First-principles data

Q: What does PET-MAD (a learned potential, grain ang: 16, relaxed ang: 12) give for a (10-12) grain boundary in Ru with S in hole 1 and C in hole 3?
A: The segregation energy per defect is -0.651 eV and the excess volume is 1.00 Å.

Task: estimate the PET-MAD (a learned potential) result for the Si(0)-Si(+3)-O diffusion step of C at the (110)-oriented Si/SiO2 interface (structural model A, entry no. 8, 2.34 Å Si-Si bond, 134° Si-O-Si angle).
Answer: energy of formation relative to the atom in the silicon crystal 0.439 eV and reaction energy of the hop 3.88 eV

Q: What does PET-MAD (a learned potential) give for oxygen diffusion through the O-Si⁴⁺-O unit at site 31 of a-SiO2 model E (Si-O-Si bond angles 120° and 120°)?
A: The reaction energy of the hop is 0.268 eV and the migration energy is 2.00 eV.

Q: What does r2SCAN give for substitutional As on Si site 1 of plane 3, with 4 Si nearest neighbors, in sample 1 of an amorphous Ti0.33Si0.67 contact to Si?
A: The volume expansion caused by the dopant is 1.54 Å³, the remaining energy difference once the dopant is removed is 0.00029 eV and the magnitude of the residual volume change after removing the dopant is 0.045 Å³.